Computed values

Crystal & Space group & System & Method & Remark & Result \\
\hline
6H-TiBaO$_{3}$ & - & neutral interstitial Ti, supercell of 30 atoms & DFT (LDA) & doubtful: the moment doesn't fit the electron count, so bands are partly filled on this k-mesh & net spin magnetic moment per cell 1.257 μ_B; maximum local spin moment 0.611 μ_B \\
HfS$_{2}$ & - & free-standing 2D crystal & revPBE & - & electron affinity χ 4.89 eV \\
HfZrS4 & P-3m1 & Nb substituting for Zr, 1 in 9 & PBE+D3(BJ) & - & length of lattice vector a 3.606 angstrom; c 11.48 angstrom; average nearest-neighbor distance at the 6-coordinate dopant site 2.484 angstrom; change in average atomic volume -1.043 % \\
orthorhombic Pd$_{2}$CoTi$_{3}$Ge$_{3}$ & Amm2 & - & DFT-PBEsol & - & Co–neighbour distance averaged over the 4 closest atoms 2.345 angstrom \\
monoclinic ordered Si$_{0.5}$Ge$_{0.5}$ & Cm & neutral Ge vacancy (next to 1 Ge and 3 Si), supercell of 36 atoms, under silicon-rich conditions & DFT-r2SCAN & doubtful: it includes the strain energy of another functional's geometry & defect formation enthalpy ΔH$_{f}$ 3.76 eV \\
monoclinic ordered GaAs$_{0.8}$Sb$_{0.2}$(010) slab & Cm & d$_{slab}$ = 6.1 Å & DFT-PBEsol & doubtful: the gap is so narrow that the bands may be crossed or inverted & calculated E$_{gap}$ 0.09 eV \\
orthorhombic Mo$_{7}$Ti & Cmmm & - & DFT (LDA) & doubtful: it includes the strain energy of another functional's geometry & formation energy from the elements -0.09 eV atom⁻¹ \\
tetragonal HfSiTe & P4/nmm & Se-for-Te substitution, sublattice concentration 1/8 & r²SCAN+D3(BJ) & - & electronic density of states near the Fermi level (within about 0.4 eV) 0.200 states/eV per atom \\
SnGe4Se2Te3 & Cm & (010) surface, 4.1 Å film & DFT (LDA) & - & IP 4.78 eV \\
VMoN2 & P-6m2 & - & PW91 & - & electronic density of states near the Fermi level (within about 0.4 eV) 0.485 states/eV per atom \\
hexagonal MoTaSe$_{4}$ & P$\bar{6}$m2 & Br-for-Se substitution (next to 3 Ta), sublattice concentration 1/16 & DFT-PBE & - & electronic density of states near the Fermi level (within about 0.4 eV) 0.248 states/eV per atom \\
monoclinic ordered Sc$_{0.8}$In$_{0.2}$N & C2/m & - & PET-MAD-S 1.6+D3(BJ) (machine-learned potential) & - & formation energy from the elements -1.84 eV atom⁻¹ \\
hexagonal CdPbSSe(10$\bar{1}$0) slab & P6$_{3}$mc & d$_{slab}$ = 10.7 Å & HSE06@PBE & - & IP 5.75 eV \\
Ti2TaNbSi8 & Cm & neutral Si vacancy (site 4 of 6), 24-atom cell, from the pure elements & DFT-PBEsol & - & defect formation enthalpy ΔH$_{f}$ 0.60 eV \\
Sb$_{2}$Se$_{2}$Te & - & neutral Sb vacancy (next to 3 Se and 3 Te) in a sheet, in-plane strain ε$_{xx}$ = ε$_{yy}$ = +1.5%, 35 atoms per cell & revPBE & doubtful & electron work function 5.10 eV \\
monoclinic SnSSe & Cm & free-standing 2D crystal, 2L & HSE06@PBE & - & calculated min. direct gap 1.561 eV \\